r2SCAN with semicore states gives an O atom (bonded to 1 In, 2 Ga and 1 Zn at 1.89 to 2.46 Å) in amorphous indium gallium zinc oxide with an atomic ratio of In:Ga:Zn = 2:1:2 (quenched structure 4, no defects) (remark: such values missed their lab check; a learned potential made the glass) a ¹⁷O quadrupolar coupling constant C_Q of 3.73 MHz.